Computed values

r2SCAN meta-GGA predicts that tetragonal calcium zirconium germanide Ca2Zr3Ge4 in P4_12_12, No. 92 (remark: the magnetic order is undecided) has a magnetic energy difference ΔE = E_other − EFM (lowest-energy other order) of 1 meV per magnetic atom.

r2SCAN+rVV10 gives rhombohedral Na12Fe12Te7SeO48 in R-3, No. 148 a shear elastic modulus of 50 GPa and a Young's modulus of 130 GPa.

vdW-DF-cx predicts that orthorhombic bismuth sulfide BiS2 in Cmc2_1, No. 36 has an interlayer sliding barrier of 3.17 meV Å⁻².

r2SCAN+rVV10 gives PbGd4Se3 in R-3m a maximum magnetic moment on an individual atom of 7.08 Bohr magnetons, a magnetisation μ0M of 0.00 T, a modulus of the electron spin polarization P(EF) of 0.00 % and a magnetic energy difference ΔE = E_other − EFM (lowest-energy other order) of -34 meV per magnetic atom.

r2SCAN meta-GGA predicts that tetragonal CaSmNi2Ga2 intermetallic in P4mm, No. 99 (remark: 4f moments left out) has a total magnetic moment per atom of 0.0 μB/atom.

r2SCAN meta-GGA predicts that a (211) slab of tetragonal calcium hafnium oxide CaHf4O9 in I-4, No. 82 (remark: may be polar) has a surface formation energy of 1.4 J/m2.

HSE06 hybrid DFT gives orthorhombic samarium bromide SmBr3 in Cmcm, No. 63 (remark: 4f levels left out) a calculated lowest direct bandgap of 3.90 eV and a calculated band gap including spin-orbit coupling of 3.57 eV.

r2SCANh predicts that rhombohedral Hf12PN15 in R3, No. 146 has a formation enthalpy of -1.7 eV/atom.

r2SCAN meta-GGA gives hexagonal beryllium tantalum nitride Be3TaN3 in P-6m2, No. 187 a formation enthalpy of -1.2 eV/atom.

r2SCAN meta-GGA predicts that Sc6Ti6Ta4C15 in Im-3m has a formation enthalpy of -0.9 eV/atom.

GGA-PBEsol gives monoclinic Cu6Sn5 intermetallic in C2/m, No. 12 a total magnetic moment per atom of 0.0 μB/atom.

BEEF-vdW predicts that cubic Hf4ReOs3 intermetallic in Im-3m, No. 229 has a V/N of 17 Å³/atom.